- Nb14MoIn (space group P4/mmm): r2SCAN magnitude of C_Q(In) 2.31 MHz, frequency of the uppermost In NQR line 0.384 MHz
- Mg4IrAu2 (space group R-3m): r2SCAN Fermi-level density of states g(E_F) in the presence of SOC 0.41 per eV per atom
- CrCo3Ir12 (space group P4/mmm): r2SCAN + SOC MCA constant -9.71 MJ/m³, E_MCA -3.3 meV per magnetic atom, net spin magnetization 0.08 T
- Ba2AuZn3Ge4 (space group P-4m2): r2SCAN mean imaginary part of the interband dielectric function from 800 to 2500 nm 31